Calculated properties

formula & symmetry & method & result \\
\hline
Sr$_{4}$Pt$_{2}$Ag & R$\bar{3}$m, no. 166 & r2SCAN & shortest Sr–Pt distance 3.18 Å; shortest Sr–Ag distance 3.24 Å \\
ordered Na$_{0.5}$Li$_{0.5}$HgCl$_{3}$ & R$\bar{3}$, no. 148 & r2SCAN+rVV10 & shortest Hg–Cl distance 2.45 Å; shortest Li–Cl distance 2.53 Å; shortest Na–Cl distance 2.71 Å \\
Th$_{2}$RhB$_{10}$ & Pbam, no. 55 & r2SCAN & B–B nearest-neighbor distance 1.66 Å; shortest Rh–B distance 2.22 Å; shortest Th–B distance 2.91 Å \\
bismuth sulfide chloride & Pnma, no. 62 & r2SCAN+rVV10 & shortest Bi–S distance 2.67 Å; shortest Bi–Cl distance 2.90 Å \\
Na4Sb3AsSe8 & R-3m & r2SCAN+rVV10 & shortest As–Se distance 2.76 Å; shortest Sb–Se distance 2.87 Å; shortest Na–Se distance 2.96 Å \\
Cs2AcBiS4 & P2/m & r2SCAN+rVV10 & shortest Bi–S distance 2.87 Å; shortest Ac–S distance 2.98 Å; shortest Cs–S distance 3.46 Å \\
RhSnAs & P2$_{1}$/c, no. 14 & r2SCAN & shortest Rh–As distance 2.40 Å; shortest Rh–Sn distance 2.69 Å \\
FeNiAl$_{12}$ & Amm2, no. 38 & r2SCAN & shortest Fe–Al distance 2.40 Å; shortest Ni–Al distance 2.45 Å \\
CaLa$_{5}$Mg$_{4}$ & P4/mmm, no. 123 & r2SCAN & shortest La–Mg distance 3.41 Å; shortest Ca–La distance 3.85 Å \\
Mg$_{4}$Co$_{2}$In$_{5}$ & P2/m, no. 10 & r2SCAN & Co–Co nearest-neighbor distance 2.29 Å; shortest Mg–Co distance 2.66 Å; shortest Co–In distance 2.79 Å; In–In nearest-neighbor distance 3.06 Å \\
Fe3Co & Cmcm & r2SCAN & shortest Fe–Co distance 2.45 Å; Fe–Fe nearest-neighbor distance 2.45 Å \\
Sc$_{2}$PtAg & P4/mmm, no. 123 & r2SCAN & shortest Sc–Pt distance 2.84 Å; shortest Sc–Ag distance 2.96 Å \\
Rb4Y3NpS8 & R-3m & r2SCAN+rVV10 & shortest Y–S distance 2.76 Å; shortest Np–S distance 2.82 Å; shortest Rb–S distance 3.28 Å \\
BaMg$_{2}$AgAu$_{4}$ & R$\bar{3}$m, no. 166 & r2SCAN & shortest Mg–Au distance 2.74 Å; shortest Ag–Au distance 2.76 Å; shortest Ba–Au distance 3.40 Å \\
cesium neptunate & I4/mmm, no. 139 & r2SCAN & shortest Np–O distance 1.90 Å; shortest Cs–O distance 3.12 Å \\
RbPuSnCl$_{6}$ & P312, no. 149 & r2SCAN+U & shortest Pu–Cl distance 2.74 Å; shortest Sn–Cl distance 2.85 Å; shortest Rb–Cl distance 3.32 Å \\
FeRhIr$_{3}$B$_{3}$ & Pmmm, no. 47 & r2SCAN & shortest Ir–B distance 2.11 Å; shortest Rh–B distance 2.19 Å; shortest Fe–Rh distance 2.71 Å; shortest Fe–Ir distance 2.77 Å \\
Y8RhAg2 & C2/m & r2SCAN & shortest Y–Ag distance 2.87 Å; shortest Y–Rh distance 2.89 Å \\
CsLiUCl5 & C2/c & r2SCAN+U & shortest Li–Cl distance 2.41 Å; shortest U–Cl distance 2.76 Å; shortest Cs–Cl distance 3.38 Å \\
Y2Te3 & P-1 & r2SCAN+rVV10 & shortest Y–Te distance 3.03 Å \\
ordered Zr$_{0.5}$Ti$_{1.5}$Bi & C2/m, no. 12 & r2SCAN & Ti–Ti nearest-neighbor distance 2.79 Å; shortest Ti–Bi distance 2.91 Å; shortest Zr–Bi distance 3.02 Å \\
LaGa2Al3 & C2/m & r2SCAN & Ga–Ga nearest-neighbor distance 2.43 Å; shortest Ga–Al distance 2.57 Å; shortest La–Ga distance 3.14 Å \\
RaMn$_{3}$(PO$_{4}$)$_{3}$ & Imma, no. 74 & r2SCAN+U & shortest P–O distance 1.52 Å; shortest Mn–O distance 1.99 Å; shortest Ra–O distance 2.78 Å \\
YSc$_{2}$Se$_{4}$ & Cmcm, no. 63 & r2SCAN & shortest Sc–Se distance 2.67 Å; shortest Y–Se distance 2.85 Å \\
CaRhPdGe$_{2}$ & I$\bar{4}$m2, no. 119 & r2SCAN & shortest Pd–Ge distance 2.47 Å; shortest Rh–Ge distance 2.47 Å; shortest Ca–Ge distance 3.22 Å \\
Ba$_{2}$IrIn$_{6}$ & P$\bar{3}$m1, no. 164 & r2SCAN & shortest Ir–In distance 2.71 Å; shortest Ba–In distance 3.52 Å \\
C$_{26}$H$_{31}$NO$_{3}$ & P1, no. 1 & r2SCAN+rVV10 & shortest C–H distance 1.08 Å; shortest C–O distance 1.21 Å; shortest C–N distance 1.34 Å; C–C nearest-neighbor distance 1.39 Å \\
Ti3Fe4Zn & P4/mmm & r2SCAN & shortest Fe–Zn distance 2.55 Å; shortest Ti–Fe distance 2.60 Å \\
La3Cu2Zn2P4 & P-3m1 & r2SCAN & shortest Cu–P distance 2.33 Å; shortest Zn–P distance 2.41 Å; shortest La–P distance 3.05 Å; shortest La–Cu distance 3.14 Å \\
FeCu$_{3}$Al$_{6}$ & P3m1, no. 156 & r2SCAN & shortest Fe–Al distance 2.40 Å; shortest Cu–Al distance 2.44 Å \\
YRhNpO$_{6}$ & P$\bar{3}$1c, no. 163 & r2SCAN & shortest Rh–O distance 2.03 Å; shortest Np–O distance 2.08 Å; shortest Y–O distance 2.28 Å \\
MgSn$_{2}$Te$_{3}$ & Fddd, no. 70 & r2SCAN+rVV10 & shortest Mg–Te distance 3.00 Å; shortest Sn–Te distance 3.11 Å \\